bare TiN(100), MoO2Cl2 adsorbed on a full inhibitor layer of hexafluoroacetylacetone (enol) (bound by Hhfac → C5HO2F6* + ½ H2; 2.8 per nm²), 1.78 nm² cell; rev-vdW-DF2//r2SCAN+rVV10 (remark: not checked against measurements; its electronic state is in doubt); molecular adsorption energy (negative if bound) -0.28 eV
methylated amorphous SiO2 (a model of SiOCH), with 2.8 Si-CH3 and 1.4 OH per nm², tetrakis(dimethylamido)hafnium adsorbed on a full inhibitor layer of butylphosphonic acid (bound by BuPO3H2 + OH* → PC4H10O3* + H2O; 0.7 per nm²), 1.45 nm² cell; transition-state theory on ωB97M-V//r2SCAN+rVV10 (remark: not checked against measurements; one patch of a glass that a learned potential made; the slab may have a lower form; with estimated vibrations); Arrhenius activation energy of molecular desorption (250 °C) 0.77 eV; log10 of the rate constant of molecular desorption in s⁻¹ (150 °C) 9.9; log10 of the rate constant of molecular desorption in s⁻¹ (250 °C) 11.7; log10 of the rate constant of molecular desorption in s⁻¹ (350 °C) 12.9
uncovered Pt(111) substrate, one impact of a neutral 6.8 eV Xe atom, approach at 30° from perpendicular, extrapolated incoming path passing two first-layer Pt atoms at 1.00 and 1.90 Å, target temperature 0 K; r2SCAN molecular dynamics (remark: one trajectory, not a mean); greatest depth of the Xe (below the host's highest atom, negative above it) -1.67 Å; closest approach of the projectile to any Pt atom 2.13 Å; greatest recoil energy of any of the slab's Pt atoms 2.35 eV
In segregant at the N-terminated Cu(111)/TiN(111) coincidence interface, energetically preferred site, 0.66 nm² of interface per solute atom, 4:3 surface cells matched at 30°, mismatch strain of -2.4% and -2.4% taken up by TiN; r²SCAN (remark: an idealized interface, with no sites tried inside the TiN); shortest In-Cu distance from the solute 2.60 Å; Bader charge of the In solute 0.43 e; Voronoi volume of the In solute 12.6 Å³
decomposition of chemisorbed or physisorbed CH₃CNCH₃ to surface-bound CH₃CNCH₂ and H on Ni/Si-terminated NiSi(111); RPBE//rev-vdW-DF2 (remark: the surface itself rearranges); activation barrier from the adsorbed reactant 1.50 eV
gaseous Mo(PF3)2, name: bis(trifluorophosphine)molybdenum; PBE0-D3(BJ)//ωB97X-D3(BJ) (remark: a ground state's spin is unsure); electronic energy of the singlet relative to the triplet 0.18 eV
amorphous In-Ga-Zn-O (In:Ga:Zn = 10:1:1), In atom (bonded to 6 O; 3.96 Å from the defect) at an O vacancy holding one H (charge -1; as H on metal; the missing O was bonded to 2 In and 1 Ga; nearest metals Ga at 2.0 Å, In at 2.7 Å, In at 3.0 Å, In at 3.1 Å and In at 3.4 Å); LAK on r2SCAN geometries (remark: such values missed their lab check, which had only other elements; a learned potential made the glass; it may ionize in a larger cell; metals trap two of the electrons, and in HSE06 such forms are almost never as stable as charge +1; includes a lasting rearrangement of the glass); quadrupole coupling C_Q of ¹¹⁵In 155 MHz
clean monoclinic ZrO₂(1̄11) surface, surface Zr atom (bonded to 6 O, and to N of the adsorbate; 1.3 Å below the adsorbate-free surface's top heavy atom) beside intact adsorbed pyridine, surface concentration Γ = 0.75 nm⁻²; r2SCAN on r2SCAN+rVV10 geometries; Bader charge of Zr (ground state) 2.64 e; Bader charge of Zr (with the core hole, counting its charge) 2.68 e
interstitial O in a stack of amorphous Al2O3 between TiN(001) electrodes with 5.2 more O per nm², 3.2 Å inside the electrode from interface 1, 8.6×10¹³ per cm²; r²SCAN (remark: one site in one model); length of the O atom's shortest bond, to Ti 1.9 Å; Bader charge of the O atom -1.15 e
elementary step Rh(CO)₂* → Rh(CO)* + CO* on Si-terminated RhSi(011) in the MnP structure (b < a < c setting); optB88-vdW//rev-vdW-DF2 (remark: this method puts whole depositions too far uphill); reaction energy (each species adsorbed separately) 0.55 eV
4-layer hexagonal (4H) form of LaErO₃, at equilibrium lattice parameters; GGA-PBEsol (remark: not checked against measurements; the 4H hexagonal cell is probably only metastable; the 4H hexagonal cell is partly reconstructed; the 4H hexagonal cell's phonons weren't tested); energy relative to the perovskite phase 338.8 meV per formula unit
aqueous cleavage of the Ti-N bond of Ti(NH2)3-NHTi(NH2)3 (a cluster model of a nitrogen-rich nitride of Ti) by HF with H3O⁺, extra explicit H2O: 3, etchant: 1 mol/L, preassociated, pathway: metal binds incoming ligand first; ωB97M-V/C-PCM//B3LYP-D4 (remark: this method missed its lab check; the change with temperature is unreliable; the vibrations don't confirm a saddle; a lower path may exist; the metal has fewer neighbors than in many solids, so may react far more easily than its film; the metal may hold too few waters; ωB97M-V's barriers on metals are below measured ones; forms with a further bridge, which can be much lower, were left out); log10 of the Eyring rate per bond in s⁻¹ (80 °C, 1 mol/L of preassociated etchant) -5.4
rutile TiO₂ codoped with 1 Mg_Ti and 1 W_Ti per 8 f.u., lowest-energy arrangement identified, zero stress, space group P1, ideal rutile cell setting with a ≤ b; GGA-PBEsol (remark: the same calculation in PBEsol on the r2SCAN+rVV10 structure missed its lab check); optical permittivity along a 6.53; optical permittivity along b 6.55; optical permittivity along c 7.17
hydroxylated α-Al₂O₃(0001) surface with 15.3 bridging OH groups per nm², surface O atom (bonded to H and 2 Al, and to Zr of the adsorbate; level with the adsorbate-free surface's top heavy atom) beside the adsorbed product of the step O-H* + O-Zr(NMe2)3* → (O)2Zr(NMe2)2* + HNMe2 (earlier: Zr(NMe2)4 binds at O-H and loses NMe2 as HNMe2), surface concentration Γ = 0.73 nm⁻²; r2SCAN ΔSCF on r2SCAN+rVV10 geometries (remark: its lab check passed, but had no case like this; the product may have lower forms); core-level O 1s binding energy (from the vacuum level of the adsorbate-free surface, calibrated to one measured line) 536.19 eV; core-level O 1s binding-energy shift (relative to the substrate's own line) 1.95 eV; initial-state part of the O 1s shift (relative to the substrate's own line) 1.45 eV; final-state (screening) part of the O 1s shift (relative to the substrate's own line) 0.50 eV
wurtzite GaN in P63mc, P on N's site, neutral; HSE06 (partly with r2SCAN force constants) + T-matrix (remark: not checked against measurements); resonant phonon-scattering frequency 4.0 THz
aqueous cleavage of the Si-O bond of SiF2-O in the ring SiF2O(SiH2O)2 (a cluster model of strained SiO2) by water, 3 additional explicit water molecules, pure water, associative mechanism; r2SCAN-D4/SMD//B3LYP-D4 (remark: this method missed its lab check); Gibbs energy of the reactant complex relative to the separated reactants (25 °C) 14.6 kJ/mol; Gibbs energy of the first transition state relative to the separated reactants (Si-O forms, 25 °C) 35.6 kJ/mol; Gibbs energy of the first intermediate relative to the separated reactants (adduct, 25 °C) 27.2 kJ/mol; Gibbs energy of the second transition state relative to the separated reactants (H transfer, 25 °C) 20.7 kJ/mol; Gibbs energy of the second intermediate relative to the separated reactants (adduct, 25 °C) 20.7 kJ/mol; Gibbs energy of the third transition state relative to the separated reactants (Si-O breaks and H transfer, 25 °C) 25.5 kJ/mol
elementary step *H₂O + *O → 2 *OH on the Si-terminated (101̄2) surface of TaSi₂; RPBE//rev-vdW-DF2 (remark: the surface itself rearranges); activation barrier from the separately adsorbed reactants 0.22 eV
an isolated pair of neutral Pt and Au atoms, lowest electronic state found, relative to the separate atoms; scalar-relativistic LDA (remark: not checked against measurements; lacks spin-orbit coupling, which matters here); interaction energy (1.2 Å apart) 135.7 eV; interaction energy (1.3 Å apart) 86.13 eV; interaction energy (1.4 Å apart) 53.74 eV; interaction energy (1.5 Å apart) 32.85 eV; interaction energy (1.6 Å apart) 19.35 eV; interaction energy (1.8 Å apart) 4.990 eV
zinc blende AlN, stress-free; GGA-PBEsol; lattice constant a 4.377 Å
hawleyite (CdS), chromium interstitial defect; DD-RSH-CAM (remark: a lower state may be missing; a further charge may be stable; this method missed its lab check); highest stable charge 2 e; lowest stable charge 0.00 e
aqueous oxidation of the Si-H bond of Si(SiH3)3-H (a cluster model of silicon) by peracetic acid with HF, one-step oxidation by 1 molar preassociated etchant with 3 added explicit waters; ωB97M-V/SMD//B3LYP-D4 (remark: this method missed its lab check; probably too high, as this functional overestimates saddles with a long O-O bond); electronic energy of the transition state relative to the separated reactants (Si-O forms, H-O forms, Si-H breaks, O-O breaks and 4 H transfers) 98.3 kJ/mol
Mg and Nb co-doped wurtzite GaN (16.7% and 8.33% of cation sites, respectively), unstressed, one Ga₃₆Mg₈Nb₄N₄₈ SQS, +P to −P along the lowest unconstrained path located, 48 f.u. switched; r2SCAN+rVV10 (remark: not checked against measurements); switching barrier 100.5 meV per formula unit
GeH(SiH₃)F-SiH₃(aq), starting structure, before any attack on the bond at the dash; ωB97M-V/SMD//B3LYP-D4; Ge-Si Wiberg bond order (bond to the leaving group) 0.97; intrinsic atomic orbital charge on the central Ge 0.55 e; intrinsic atomic orbital charge on the leaving Si 0.44 e; HOMO energy -9.676 eV; LUMO energy (may be a diffuse state) 0.758 eV
amorphous HfO₂ surface carrying 6.7 × 10¹⁴ OH/cm², band of the Hf-O stretch of OH bonded to Hf (3 modes per cell), in-plane cell area of 1.2 nm²; GGA-PBEsol (remark: one small patch, and a learned potential made the glass); mean length of the stretching bonds 2.019 Å